compound; symmetry; system; theory; remark; result
zirconium indium telluride (ZrInTe); I4/mmm, #139; (100) surface, 4.0 Å film; PBEsol; -; E_vac − EF 4.21 eV
sodium mercury tin selenide (Na2HgSnSe4); I-4, #82; indium substitutional on mercury, 1 in 4; r2SCAN; -; substitution energy E_sub -0.27 eV
2H-MoSSe; P63mc, #186; 2D form, 2 layers; SCAN; doubtful; CBM depth below vacuum 5.26 eV
Al2Ga5As4Sb3; Cm, #8; tellurium substitutional on arsenic (site 4 of 4), 1 in 12; r2SCAN+D3(BJ)-ATM; doubtful; substitution energy E_sub 0.84 eV
intermetallic ZrV2Ru3; P4/mmm, #123; -; r2SCAN; -; "lattice parameter along the a axis 2.984 Å; c lattice constant 9.966 Å; theoretical density 9.285 g/cm3; average nearest-neighbor distance ⟨dNN⟩ 2.600 Å; smallest interatomic separation 2.505 Å"
palladium telluride (Pd5Te); C2/m, #12; -; PBEsol; without LO-TO splitting; top zone-centre optical mode 213 cm⁻¹
Si2Te; -; neutral silicon antisite on the tellurium site in a sheet, 24-atom cell, Si-rich; optB86b-vdW; doubtful: it includes the strain energy of another functional's geometry; formation energy E_f 1.36 eV
MgZn6Ga2; Immm; neutral Ga vacancy, 27-atom cell, from the pure elements; PET-OMat-S (machine-learned potential); -; formation energy E_f 0.18 eV
ordered Ba2.5Sr0.5Mg2; P4/mmm, #123; calcium substitutional on barium (4-fold site), 1 in 20; vdW-DF2; doubtful: it includes the strain energy of another functional's geometry; substitution energy E_sub 0.14 eV
iridium bismuth sulfide (IrBiS); Pca21, #29; (100) surface, 12.3 Å film; rVV10; -; CBM depth below vacuum 4.70 eV
sodalite-type Al6Ca4O13; -; molybdenum substitutional on calcium, 1 in 8; PBEsol+SOC; -; "total spin magnetic moment of the cell 3.961 Bohr magnetons; maximum site-projected spin moment 2.815 Bohr magnetons; largest orbital moment magnitude on any atom 0.082 Bohr magnetons"
tantalum tungsten molybdenum nitride (Ta2W2MoN5); P-6m2, #187; -; r2SCAN; -; lattice parameter along the a axis 2.898 Å
Cu4Te2S; P21/m; -; SG4; -; N(E) within ~0.4 eV of EF 0.476 states/eV per atom
intermetallic CaRhPtGa2; P4/nmm, #129; (100) surface, 8.5 Å film; r2SCAN; -; N(E) within ~0.2 eV of EF 0.390 states/eV per atom
SiS2; Pna21, #33; (100) surface, 11.7 Å film; GW (G0W0 from r2SCAN); -; calculated lowest direct bandgap 3.307 eV
Ti3Al2; R-3m; Zr substituting for Ti (next to 7 Al and 7 Ti), 1 in 21; r2SCAN; -; "N(E) within ~0.4 eV of EF 0.637 states/eV per atom; DOS spin polarization near EF -9.73 %; total spin magnetic moment of the cell 10.14 Bohr magnetons; maximum site-projected spin moment 0.858 Bohr magnetons"
intermetallic ZrRhCuIn; F-43m, #216; (110) surface, 9.1 Å film; HSE06; -; calculated band gap 0.00 eV
intermetallic Pd5Cd; C2/m, #12; -; PBEsol; -; atomic volume 15.1 Å³ per atom
rubidium lithium titanium chloride (Rb2LiTiCl6); P-3m1, #164; (10-10) surface, 12.1 Å film; HSE06; -; ionization potential (IP) 5.27 eV
CoNi2; -; (0001) film, about 12 Å thick ({111} on the underlying cubic axes), with Fe for the outermost Ni; PBEsol+SOC; -; E_vac − EF 5.26 eV
intermetallic FeRh2Pt; P4/mmm, #123; neutral rhodium vacancy, 32-atom cell; LDA (VWN); -; "N(E) within ~0.4 eV of EF 1.138 states/eV per atom; DOS spin polarization near EF 3.74 %; maximum site-projected spin moment 3.091 Bohr magnetons"
ordered Sn0.5Ge0.5Te; Cm, #8; (010) surface, 6.4 Å film; PBEsol; -; ionization potential (IP) 4.60 eV
Mo3W2S9Se; -; neutral sulfur vacancy (site 6 of 9) in a sheet, 30-atom cell, from the pure elements; r2SCAN; -; formation energy E_f 3.14 eV
ordered Ta0.875Nb0.125N; C2, #5; carbon substitutional on nitrogen (site 4 of 4), 1 in 24; HSE06; -; calculated energy gap between occupied and unoccupied states 0.000 eV